First-principles data

compound & system & theory & remark & result \\
\hline
gaseous IrCp(CO)(PF3) & name: carbonyl(cyclopentadienyl)(trifluorophosphine)iridium & ωB97M-V//ωB97X-D3(BJ) & - & cation relaxation energy (E_relaxed − E_neutral geometry) -0.44 eV \\
gaseous TaCl3(OtBu) & name: (tert-butoxo)trichlorotantalum & ωB97M-V//ωB97X-D3(BJ) & - & cation relaxation energy (E_relaxed − E_neutral geometry) -0.88 eV \\
gaseous AlCl2(OPh) & name: dichloro(phenoxo)aluminium & ωB97M-V//ωB97X-D3(BJ) & - & cation relaxation energy (E_relaxed − E_neutral geometry) -0.36 eV \\
gaseous SiCl3(Me-amd) & name: trichloro(N,N'-dimethylacetamidinato)silane & ωB97M-V//ωB97X-D3(BJ) & - & cation relaxation energy (E_relaxed − E_neutral geometry) -0.37 eV \\
gaseous CFI3 & name: fluorotriiodomethane & ωB97M-V//ωB97X-D3(BJ) & - & energy of the optimised, rearranged cation relative to the vertically ionised molecule -0.23 eV; anion relaxation energy (E_relaxed − E_neutral geometry) -0.68 eV \\
gaseous AsO2 & name: arsenic dioxide & ωB97M-V//ωB97X-D3(BJ) & spin-contaminated & cation relaxation energy (E_relaxed − E_neutral geometry) -0.91 eV \\
gaseous LuBr & name: lutetium monobromide & ωB97M-V//ωB97X-D3(BJ) & - & cation relaxation energy (E_relaxed − E_neutral geometry) -0.05 eV \\
gaseous GaCpMe2 & name: (cyclopentadienyl)dimethylgallium & ωB97M-V//ωB97X-D3(BJ) & - & cation relaxation energy (E_relaxed − E_neutral geometry) -0.57 eV \\
gaseous Rh(EtCp)(C2H4) & name: (ethylcyclopentadienyl)(ethylene)rhodium & ωB97M-V//ωB97X-D3(BJ) & - & cation relaxation energy (E_relaxed − E_neutral geometry) -0.39 eV; anion relaxation energy (E_relaxed − E_neutral geometry) -0.38 eV \\
gaseous CrO2(OH) & name: hydroxodioxochromium & ωB97M-V//ωB97X-D3(BJ) & - & cation relaxation energy (E_relaxed − E_neutral geometry) -0.39 eV \\
gaseous RuH2 & name: ruthenium dihydride & ωB97M-V//ωB97X-D3(BJ) & - & energy of the optimised, rearranged cation relative to the vertically ionised molecule -1.09 eV \\
gaseous SiH3(hmds) & name: (bis(trimethylsilyl)amino)silane & ωB97M-V//ωB97X-D3(BJ) & - & cation relaxation energy (E_relaxed − E_neutral geometry) -0.52 eV \\